ZnY4Se7 (Cm) by HSE → computed direct band gap 1.895 eV
Cu2ScGaS4 (I-4) by r²SCAN → cell volume per atom 19.7 Å^3/atom